Computed values

compound & symmetry & functional & result \\
\hline
Li2Ba2CeS5 & #12 & r2SCAN meta-GGA & computed least direct gap 1.22 eV \\
LiHI & #71 & HSE06 hybrid DFT & computed least direct gap 5.77 eV; computed band gap with spin-orbit coupling 5.42 eV; computed least direct gap with spin-orbit coupling 5.50 eV \\
CaY2HfO6 & #146 & HSE06 hybrid DFT & computed least direct gap 6.37 eV; computed band gap with spin-orbit coupling 6.26 eV; computed least direct gap with spin-orbit coupling 6.36 eV \\
RbCa2NpO6 & #146 & HSE06 hybrid DFT & computed least direct gap 3.30 eV; computed band gap with spin-orbit coupling 2.95 eV; computed least direct gap with spin-orbit coupling 2.95 eV \\
anti-Ruddlesden-Popper Ca4Sb2O & - & HSE06 hybrid DFT & computed least direct gap 1.84 eV; computed band gap with spin-orbit coupling 1.34 eV; computed least direct gap with spin-orbit coupling 1.65 eV \\
Cu2Cd3Cl8 & #12 & r²SCAN+rVV10 & computed least direct gap 1.88 eV \\
Sr2Pb7O16 & R-3 & r2SCAN meta-GGA & computed least direct gap 0.23 eV; computed band gap with spin-orbit coupling 0.18 eV \\
Ca2HgUS6 & #146 & HSE06 hybrid DFT & computed least direct gap 2.44 eV; computed band gap with spin-orbit coupling 2.14 eV; computed least direct gap with spin-orbit coupling 2.17 eV \\
Tl2AgPdF6 & #87 & HSE06 hybrid DFT & computed least direct gap 0.77 eV \\
Rb6BrCl2F3 & C2/m & HSE06 hybrid DFT & computed least direct gap 5.69 eV; computed band gap with spin-orbit coupling 5.62 eV \\
RbCeMgTe3 & #63 & r²SCAN+rVV10 & computed least direct gap 1.07 eV; computed band gap with spin-orbit coupling 1.02 eV \\
C11H13N5NiOS4 & #4 & HSE06 hybrid DFT & computed least direct gap 2.19 eV; computed band gap with spin-orbit coupling 2.14 eV \\
MgNbRuIn & #216 & HSE06 hybrid DFT & computed least direct gap 1.49 eV; computed band gap with spin-orbit coupling 1.03 eV \\
HgInTeI & #156 & HSE06 hybrid DFT & computed least direct gap 1.46 eV; computed band gap with spin-orbit coupling 1.29 eV; computed least direct gap with spin-orbit coupling 1.30 eV \\
YAl3N4 & Cm & HSE06 hybrid DFT & computed least direct gap 4.28 eV; computed band gap with spin-orbit coupling 3.70 eV \\
Cu2CoF6 & #2 & r²SCAN+U & computed least direct gap 1.77 eV \\
Mn3Fe2Nb(PO4)6 & #1 & HSE06 hybrid DFT & computed least direct gap 1.69 eV \\
CaMg2As2 & P-3m1 & GW (G0W0 from r²SCAN) & computed least direct gap 2.87 eV; quasiparticle weight at valence top 0.77; quasiparticle weight at conduction bottom 0.79; computed band gap with spin-orbit coupling 2.43 eV; computed least direct gap with spin-orbit coupling 2.81 eV \\
RbUI2Br8 & #2 & HSE06 hybrid DFT & computed least direct gap 2.18 eV \\
RbSeH·H2O & #36 & HSE06 hybrid DFT & computed least direct gap 4.09 eV; computed band gap with spin-orbit coupling 4.07 eV \\
Sr3La2UAs6 & #12 & HSE06 hybrid DFT & computed least direct gap 1.19 eV; computed band gap with spin-orbit coupling 0.99 eV; computed least direct gap with spin-orbit coupling 1.04 eV \\
Co4B6O13 & #217 & HSE06 hybrid DFT & computed least direct gap 4.83 eV \\
K2YbI4 & #139 & HSE06 hybrid DFT & computed least direct gap 3.06 eV; computed band gap with spin-orbit coupling 2.45 eV; computed least direct gap with spin-orbit coupling 2.45 eV \\
In2SbP & I-42d & HSE06 hybrid DFT & computed least direct gap 0.76 eV; computed band gap with spin-orbit coupling 0.64 eV; computed least direct gap with spin-orbit coupling 0.64 eV \\